First-principles data

the reaction N2* → 2 N* on Si-terminated C49-TiSi2(021) (axes a < c < b) by rev-vdW-DF2 (remark: not checked against measurements) → reaction energy at infinite separation of the adsorbed species -2.30 eV
CHCHC(O)CHCC* + O* -> CCHC(O)CHCC* + OH* on Rh (211) by optB88-vdW//rev-vdW-DF2 (remark: not checked against measurements) → reaction energy at infinite separation of the adsorbed species -0.36 eV